First-principles data

Al(iPr-amd)(CH3) adsorbed on Al-terminated θ-CuAl2(001) (iPr-amd: N,N'-diisopropylacetamidinate) was studied in rev-vdW-DF2, where its d_min(Al–Cu), adsorbate Al to surface Cu equals 2.58 Å, its shortest Al-Al bond length at the adsorbate/surface interface equals 2.75 Å, its d_min(C–Al), adsorbate C to surface Al equals 2.18 Å, its d_min(N–Al), adsorbate N to surface Al equals 1.94 Å, its d_max(Al-C) within the adsorbate equals 2.52 Å and its length of the longest C-C bond within the adsorbed species equals 1.53 Å.
AlH2Cl* on Cu(111) was studied in rev-vdW-DF2, where its d_min(Al–Cu), adsorbate Al to surface Cu equals 2.45 Å, its d_min(H–Cu), adsorbate H to surface Cu equals 1.64 Å, its d_Al–Cl of the adsorbed species equals 2.10 Å and its d_Al–H of the adsorbed species equals 1.76 Å.